Computed values

HSE06 on r²SCAN geometries gives an O atom (bonded to 2 In and 2 Zn; 3.25 Å from the defect) at interstitial H (charge -1; as H on metal; nearest metals Zn at 1.6 Å, Zn at 1.7 Å, In at 3.0 Å, Zn at 3.0 Å and In at 3.1 Å) in amorphous indium zinc oxide with an atomic In:Zn ratio of 1:3 (remark: such values missed their lab check; a learned potential made the glass; the structure isn't a minimum in HSE06; usually not the lowest form at this charge) an electric quadrupole coupling constant C_Q of the O-17 nucleus of 4.13 MHz.
r²SCAN+rVV10 predicts that a ferroelectric o-phase (Pca21) Hf0.5Zr0.5O2 (111) layer between two grounded Ru (0001) contacts (6 cation planes thick, ordered alloy, hcp Ru strained to fit the film, abrupt single-domain model, polarization counted from cubic fluorite, with Mg in place of all the outermost cations and 1 O removed for each outermost cation at its top interface, polarized toward the top interface, planes counted from the interface that the polarization points away from) (remark: not checked against measurements) has a N(EF) in cation plane 1 of 0.087 per eV per cation, a N(EF) in cation plane 2 of 0.0051 per eV per cation, a N(EF) in cation plane 3 of 0.00026 per eV per cation, a N(EF) in cation plane 4 of 0.00034 per eV per cation, a N(EF) in cation plane 5 of 0.011 per eV per cation and a N(EF) in cation plane 6 of 0.019 per eV per cation.
HSE06 hybrid DFT predicts that Li at the Mg position paired with N at the O position in rock-salt magnesium oxide (charge 0, spin 1, about C2v symmetry, nucleus: O with 6 Mg at 2.09 to 2.13 Å, 2.96 Å from the atom with the most spin, mean of 4 alike) has a ¹⁷O Fermi contact term of -2.32 MHz, an axial component of the ¹⁷O hyperfine tensor, (A∥ − A_iso)/2 of -2.82 MHz, a N↑ − N↓ in the atom's Voronoi cell of 0.028 electrons, an atomic s spin population ρs (PAW sphere) of 0.001 electrons and a p-orbital spin population in the atom's PAW sphere of 0.025 electrons.
r²SCAN on a learned potential's geometries gives an extra Ar atom in amorphous WSi2 (mean over cells) (remark: a learned potential made the glass; too high, as those sites weren't relaxed in DFT) a median energy of its other sites above the most stable of 3.64 eV.
ωB97M-V/SMD//B3LYP-D4 predicts that the fifth transition state in the aqueous cleavage of the Ge-N bond of GeF3-NH2 (a cluster model of the oxidised surface of a nitride of Ge) by water (3 further explicit waters, in pure water, associative path; at this point: Ge-N breaks and H transfer) has a WBI(Ge–N_leaving) of 0.08, a net atomic charge of the germanium centre from intrinsic atomic orbitals of 1.84 e and a q_IAO(leaving N) of -0.85 e.
r2SCAN meta-GGA predicts that an O atom (bonded to 1 In and 2 Ga; 2.95 Å from the defect) at an O vacancy (charge +2; the missing O was bonded to 2 Ga; nearest metals Ga at 1.9 Å, Ga at 2.7 Å, Ga at 2.8 Å, In at 2.8 Å and Ga at 3.1 Å) in amorphous indium gallium oxide with an atomic In:Ga ratio of 1:2 (remark: not checked against measurements; a learned potential made the glass; without the cell's charged background, about 0.2 eV higher per unit of positive charge; with the core hole its sign may differ) has an initial-state O 1s core-level binding energy shift relative to the O average in the defect-free film of 0.00 eV and an O 1s BE shift (initial state only, same atom, defective minus pristine) of -0.20 eV.
r2SCAN meta-GGA predicts that a hydroxyl's O at interstitial H (charge -1; with two electrons trapped on metals) in amorphous indium zinc oxide with an atomic In:Zn ratio of 5:1 (remark: such values missed their lab check; a learned potential made the glass; most sites may ionize in a larger cell; some sites aren't minima in HSE06; most sites include a lasting rearrangement of the glass; most sites are probably less stable than at charge +1) has a mean magnitude of the ¹⁷O quadrupolar coupling constant C_Q over 29 sites of 4.91 MHz, a lower end of the range of ¹⁷O C_Q magnitudes across 29 sites of 1.64 MHz, a ¹⁷O C_Q magnitude (max of 29 sites) of 6.83 MHz, a ¹⁷O NQCC (C_Q) magnitude scatter (1σ, N = 29 sites) of 1.33 MHz, an average absolute ¹⁷O quadrupole coupling constant C_Q for the 7 sites where O is bonded to 2 In and 1 Zn of 4.32 MHz and a mean abs(C_Q) of ¹⁷O over 12 sites coordinated by 3 In of 4.92 MHz.
HSE06 hybrid DFT gives O at the N position paired with Sc at the Al position in 2H-aluminum nitride (most stable geometry for each charge state) (remark: not checked against measurements) an Ω_rel at q = 0 of 7.6 Å3, a dE_f/dε for biaxial strain in the (001) plane, tension positive, q = 0 of -172 meV/%, a minimum ∂E_form/∂ε over orientations, uniaxial tension along [100] with lateral relaxation, charge state 0 of -68 meV/% and a strain sensitivity of the defect formation energy under [100] uniaxial tensile stress, signed maximum over orientations (q = 0) of -53 meV/%.
ωB97M-V/SMD//B3LYP-D4 gives the intermediate in the aqueous cleavage of the Ga-N bond of GaF2(H2O)-NHGa(OH)2(H2O) (a cluster model of GaN) by H2O2 (keeping its O-O bond) (3 further explicit waters, etchant at 1 mol/L, a path on which the metal first binds the new group; at this point: with the bond whole and a new group other than water on the metal) a WBI(Ga–N_leaving) of 0.51, a net atomic charge of the gallium centre from intrinsic atomic orbitals of 1.38 e and a q_IAO(leaving N) of -0.95 e.
PBE0-D3(BJ) on r²SCAN+rVV10 geometries predicts that the reaction Ge-Se + NH3 → Ge-NH2 + H-Se of one molecule with one Ge-Se bond in GeSe in non-crystalline form (for one representative 2.4 Å Ge–Se bond, attacked Ge coordinated by 4 Se, leaving Se by 2 Ge, Ge–Se–Ge angle 98°) (remark: the same calculation in r2SCAN+rVV10 missed its lab check on reaction energies; a learned potential made the glass) has a reaction energy relative to the gas-phase molecule and the pristine glass (negative = exothermic) of 1.13 eV.
rev-vdW-DF2 gives the reaction Nb(CH3)3Cl2* → Nb(CH2)(CH3)2Cl2* + H* on Si-terminated NbSi2(10-12) precovered with 5.2 I per nm² (1.53 nm² cell) (remark: this method missed its lab check on clean surfaces' barriers) a forward barrier Ea,fwd, referenced to the adsorbed reactant of 1.30 eV and a transition-state energy relative to the gas-phase reactant of 0.65 eV.
HSE06 hybrid DFT predicts that Al at the Ga position paired with Li at the Zn position in IGZO [P2/m, No. 10] (ordered cations, spin moment of 1 μB in the 0 charge state and 0 μB in the -1 charge state) (remark: the pair isn't bound at some charges) has an E(-/0) - E_VBM of 0.51 eV and an E_CBM - E(-/0) of 2.51 eV.
r2SCAN meta-GGA predicts that an O atom (bonded to 2 Ga and 1 Zn; 3.04 Å from the defect) (the lower in shift of 2 such) at an O vacancy (charge 0; the missing O was bonded to 1 Ga and 3 Zn; nearest metals Zn at 1.5 Å, Ga at 1.6 Å, Zn at 2.0 Å, Zn at 2.7 Å and Zn at 3.5 Å) in amorphous phase of In-Ga-Zn-O with 1:3:6 cation stoichiometry (remark: not checked against measurements; a learned potential made the glass; with the core hole its sign may differ) has an initial-state O 1s core-level binding energy shift relative to the O average in the defect-free film of -0.16 eV and an O 1s BE shift (initial state only, same atom, defective minus pristine) of -0.27 eV.
r2SCAN meta-GGA gives H_i in the interface region of HfO2 on Ga-terminated GaAs(001) (2.5 Å into the GaAs from interface 2, the lower cation-terminated (001) face of GaAs against HfO2, bonded to 1 As at charge +1, bonded to 1 Ga at charge -1) (remark: one site in one model; the same calculation in HSE06 missed its lab check) a disproportionation energy U_eff for 2 D^q → D^(q+1) + D^(q−1), q = 0 of -0.77 eV.
rev-vdW-DF2 on r²SCAN+rVV10 geometries predicts that one Xe atom in amorphous GeSe2 (remark: not checked against measurements; a learned potential made the glass; in some cells what the saddle joins is unconfirmed, or counted from a lower form of the glass, or the top is approximate, as no saddle converged) has an overall permeation barrier along the optimal minimum-energy path (MEP) through the glass, referenced to the isolated gas species (5-cell median) of 1.21 eV and a median diffusion barrier over 5 cells (highest point on the lowest-barrier path through the glass, relative to the lowest-energy site) of 1.30 eV.
ωB97M(2) with measured sublimation enthalpies gives the reaction Co(Me-amd)2(g) + 2 Al(CH3)3(g) → Co(s) + 2 Al(Me-amd)(CH3)2(g) + C2H6(g) (Me-amd: N,N'-dimethylacetamidinate) (remark: the same calculation in ωB97M-V missed its lab check) a ΔHr at 298 K of -4.45 eV.
HSE06 ΔSCF on r²SCAN+rVV10 geometries predicts that a surface Zn atom (bonded to 3 O, and to Cl of the adsorbate; 0.1 Å below the adsorbate-free surface's top heavy atom; one of 2 alike) beside intact adsorbed HfCl4 on pristine wurtzite ZnO(10-10) (surface concentration Γ = 0.75 nm⁻²) (remark: its lab check passed, but had no case like this) has an EB(Zn 2p3/2) − EB(substrate Zn 2p3/2) of 1.04 eV.
HISS gives Al at the Si position paired with the F interstitial in 4H-silicon carbide [P63mc, No. 186] (at the h site of Si, total magnetic moment 0 μ_B for q = 0 and 1 μ_B for q = -1, metastable configuration for q = 0) (remark: one charge is never the lowest (negative U)) a generalised configuration coordinate offset ΔQ between the 0 and -1 charge states of 7.61 amu^½ Å and a maximum displacement of any atom between the q = 0 and q = -1 geometries of 1.61 Å.
r²SCAN on HSE06 geometries gives La on Hf's site next to N on O's site in monoclinic HfO2 [P21/c] (charge -1, spin 1/2, on the O site with 4 Hf at a mean 2.20 Å, about C1 symmetry, nucleus: N with 3 Hf at 2.17 to 2.24 Å and 1 La at 2.42 Å, part of the defect and with the most spin) (remark: this charge is never the stable one) a ¹⁴N nuclear quadrupole coupling constant of 5.52 MHz and a N↑ − N↓ in the atom's Voronoi cell of 0.783 electrons.
harmonic transition-state theory on optB88-vdW//rev-vdW-DF2 predicts that the dissociation of adsorbed Mo(CH2CHCH2)4 into adsorbed Mo(CH2CHCH2)3(CH2CHCH) and H on CH2CHCH2-precovered Mo(110) (2.9 CH2CHCH2 per nm²) (slab area 1.75 × 10⁻¹⁴ cm² per cell) (remark: the same calculation in rev-vdW-DF2 missed its lab check on clean surfaces' barriers; the layer rearranges into a higher form than its reference, and a lower one may exist; the search may have missed a lower arrangement of the layer; a lower path may have been missed; any barrier to entering the layer is left out; may be too fast, as any rise to the separated fragments isn't counted) has a log10 of the unblocked reaction probability per gas-surface encounter at 300 °C (no blocking by the layer) of 0.0.
r²SCAN with half a core hole gives an O atom (neighbours Ga at 1.81 Å (which has 4 O), Zn at 1.92 Å (4 O), Zn at 1.94 Å (4 O)) in amorphous gallium zinc oxide with an atomic Ga:Zn ratio of 1:2 (no defects, quench #1, broadening = 1 eV, energy calibrated to expt. ZnO peak) (remark: not checked against measurements; a learned potential made the glass) an oxygen K-edge photoabsorption cross section at peak 1 of 3 of 0.92 Mb, an absolute height of the 2nd of 3 peaks in the oxygen K-edge absorption spectrum of 1.09 Mb and a σ_peak (O K-edge XAS, peak 3 of 3) of 0.80 Mb.
rev-vdW-DF2 predicts that the splitting of surface-bound WF6 into adsorbed WF5 and one fluorine adatom on the silicon-terminated (112) face of tetragonal WSi2 precovered with 18.5 tungsten atoms per square nanometer (slab area 1.24 × 10⁻¹⁴ cm² per cell) (remark: this method missed its lab check on clean surfaces' barriers; the layer is metastable; only an estimate, as no saddle converged) has a transition-state energy relative to the gas-phase reactant of -4.57 eV.
RPBE on r²SCAN geometries gives vacancy-mediated Sn diffusion in niobium trialuminide [I4/mmm, No. 139] (on the Al sublattice, in a pair with one Al vacancy) (remark: not checked against measurements; activation energies built on it missed their lab check) an Em in the (001) plane of 0.97 eV, an upper bound on the migration barrier for three-dimensional diffusion of 1.60 eV and a maximum saddle-point energy of the dopant-moving jumps, with the lowest dopant–vacancy pair as zero of 0.82 eV.
RPBE gives the O interstitial paired with a missing Si atom in diplatinum silicide [I4/mmm, No. 139] (in a hole beside the vacant site) (remark: not checked against measurements) an E_f − E_f,min for O sites, Pt-rich limit bounded by zero native defect formation energy of 0.00 eV, an E_f − E_f,min for O sites, Si-rich limit bounded by zero native defect formation energy of 4.10 eV and an E_f − E_f,min for O sites at mid-range chemical potentials of 2.02 eV.